[SevenNet-0 (machine-learned potential)] Br2CdCl4Ge, 2D sheet (remark: doubtful: the cell and its end members may not have kept one structure): ΔE_mix vs. isostructural 2D CdGeBr6 and 2D CdGeCl6 = 4.326 meV per atom